Simulation summary

scandium orthophosphate (ScPO4) (space group I-4), (100) slab, d_slab = 14.3 Å by r2SCAN → ionization potential (IP) 7.06 eV
Li4OI2, neutral I vacancy in a sheet, 28-atom cell by LDA (remark: doubtful: the moment doesn't fit the electron count, so bands are partly filled on this k-mesh) → net spin magnetic moment per cell 0.778 μ_B, maximum local spin moment 0.011 μ_B
CuNi2O4 (space group Fd-3m) by PBEsol → a-axis length 8.081 Å
orthorhombic nickel germanide(001) surface (space group Pnma), d_slab = 5.7 Å by BLYP → calculated electronic band gap 0.00 eV
ZrTi2(10-10) surface (space group P6/mmm), d_slab = 8.1 Å by PBEsol → surface energy per unit area 2.24 J/m2
ordered Sn0.25Si0.75 (space group P3m1) by LDA (remark: doubtful: it includes the strain energy of another functional's geometry) → ΔEf 0.14 eV per atom
diamond-cubic germanium(001) surface (space group Fd-3m), 5.7 Å thick hydrogen-passivated film by PET-OMat-S (machine-learned potential) → excess energy per unit surface area vs. the bulk and free H2 molecules 0.465 J/m2
ordered MgS0.5Se0.5(11-20) surface (space group P3m1), d_slab = 6.2 Å by HSE06 → E_vac − E_CBM 2.89 eV